* a-WO3 with 4.1 OH/nm² (W native oxide model), reaction O-H* + Mo(cht)(CO)3 → O-Mo(CO)3(cht·H)* (Mo(cht)(CO)3 = tricarbonyl(cycloheptatriene)molybdenum), A = 1.46 nm² per cell: HSE06-D3(BJ)//r2SCAN+rVV10 (remark: r2SCAN+rVV10 missed its lab check on barriers; a lower path may exist; one patch of a glass that a learned potential made) activation energy Ea referenced to the adsorbed state 0.77 eV, apparent barrier (transition state vs. separated reactants) -0.07 eV
* amorphous MoO3 with 4.1 OH per nm² (a model of molybdenum's native oxide), carrying the product of Ru(dmbd)(CO)3 → Ru(dmbd)(CO)2* + CO, reaction Ru(dmbd)(CO)2* + H2 → RuH(dmbd)(CO)2* + H* (with that H on an atom that held the fragment), A = 1.46 nm² per cell: HSE06-D3(BJ)//r2SCAN+rVV10 (remark: not checked against measurements; from a constrained structure, not a true saddle; its electronic state is in doubt; one patch of a glass that a learned potential made; the adsorbed and transition states count from slightly different forms of the surface; the precursor's own reaction is doubtful; the reference surface relaxed to a lower form) activation energy Ea referenced to the adsorbed state 0.80 eV
* Si(100)-(2×1), with one H on each dimer atom, carrying the product of Si-H* + MoCp2H2 → Si-MoH2(C5H5)* + CpH, reaction MoH2(C5H5)* + H2 → MoH3* + CpH, A = 1.18 nm² per cell: HSE06-D3(BJ)//r2SCAN+rVV10 (remark: not checked against measurements; the precursor's own reaction is doubtful) final-state energy with products adsorbed, relative to reactants at infinite separation 0.10 eV, reaction energy from the separated reactants to the separated products 3.16 eV, product desorption energy 3.06 eV
* Cu (100), bare, reaction Ru(EtCp)2 → C14H17Ru* + H* (by C-H scission; Ru(EtCp)2 = bis(ethylcyclopentadienyl)ruthenium) at a full inhibitor layer of butanethiol (bound by BuSH → C4H9S* + ½ H2; 5.9 per nm²), A = 1.01 nm² per cell: optB88-vdW//r2SCAN+rVV10 (remark: not checked against measurements; a surface atom is drawn up, over an unknown barrier; from a constrained structure, not a true saddle; its electronic state is in doubt) apparent barrier (transition state vs. separated reactants) 3.38 eV, shift of the transition-state energy by the inhibitor, inhibited less uninhibited surface, each at its best site 3.25 eV